Calculated properties

| Compound | Space group | System | Method | Remark | Atomic volume [Å3/atom] |
|---|---|---|---|---|---|
| FrAuS | Cmcm | - | PET-MAD-S 1.6+D3(BJ) (machine-learned potential) | doubtful: it relaxed to a cell whose proportions differ from the given one's by over 8% | 38 |
| HfVSi₂O₇ | C2 | external pressure of 4.5 GPa | HISS | - | 11 |
| AlInWO₆ | P312 | - | PET-OMat-S (machine-learned potential) | - | 11 |
| IrRh₂Al₃ | P4/mmm | - | r²SCAN | - | 13 |